First-principles data

At the SevenNet-l3i5 (machine-learned potential) level, antifluorite magnesium silicide (biaxially strained by -2.25% in the (001) plane) shows an elastic strain energy of 6.670 meV atom⁻¹ and a mean in-plane stress σ_∥ (positive = tensile) of -2.264 GPa.

According to DFT (LDA), ordered Mg0.5Zn0.5O [R-3m, no. 166] (-0.8% strain applied along the [1-100] axis) has an elastic strain energy of 0.532 meV atom⁻¹ and a stress along the uniaxial loading direction (positive for tension) of -2.342 GPa.

At the GFN1-xTB (tight binding) level, NiSi2 [Fm-3m] (-2.25% uniaxial strain along [001]) shows an elastic strain energy of 0.568 meV atom⁻¹ and a stress along the uniaxial loading direction (positive for tension) of -0.321 GPa.

At the DFT-r2SCAN level, A15 Nb3Sn [Pm-3n] (+1% biaxial strain in the (001) plane) (remark: doubtful) shows an elastic strain energy of -1.412 meV atom⁻¹.

According to AM05, KLiSe [P4/nmm] (-0.75% biaxial strain in the (110) plane) has an elastic strain energy of 0.556 meV atom⁻¹ and a mean in-plane stress σ_∥ (positive = tensile) of -0.414 GPa.

According to PET-MAD-S 1.6+D3(BJ) (machine-learned potential), rock-salt SrS [Fm-3m] (+2.4% uniaxial strain along [111], other dimensions held) has an elastic strain energy of 4.305 meV atom⁻¹ and a stress along the uniaxial loading direction (positive for tension) of 2.132 GPa.

At the MACE-MPA-0 (machine-learned potential) level, 2H-SiC [P63mc] (+0.8% biaxial strain in the (11-20) plane) shows an elastic strain energy of 2.210 meV atom⁻¹ and a mean in-plane stress σ_∥ (positive = tensile) of 4.131 GPa.

At the PET-MAD-S 1.6+D3(BJ) (machine-learned potential) level, NaInSe2 [R-3m, no. 166] (biaxially strained by +2.4% in the (0001) plane) shows an elastic strain energy of 8.976 meV atom⁻¹ and a mean in-plane stress σ_∥ (positive = tensile) of 2.481 GPa.

At the PBEsol+D3(BJ) level, β-beryllium oxide (+0.75% [100]/[001] shear strain) shows an elastic strain energy of 0.158 meV atom⁻¹ and a shear stress component of 0.983 GPa.

At the PBE+D3(BJ) level, CdCl2-type cadmium bromide (+1.5% strain applied along the [11-20] axis) shows an elastic strain energy of 0.649 meV atom⁻¹ and a stress along the uniaxial loading direction (positive for tension) of 0.545 GPa.

According to PET-MAD-S 1.6+D3(BJ) (machine-learned potential), rhombohedral KNbO3 [R3m] (-2.25% biaxial strain in the (0001) plane, other dimensions held) has an elastic strain energy of 12.99 meV atom⁻¹ and a mean in-plane stress σ_∥ (positive = tensile) of -7.717 GPa.

According to PET-OMAD-S (machine-learned potential), cubic boron arsenide [F-43m, no. 216] (biaxially strained by +1.2% in the (111) plane) has an elastic strain energy of 4.101 meV atom⁻¹ and a mean in-plane stress σ_∥ (positive = tensile) of 3.892 GPa.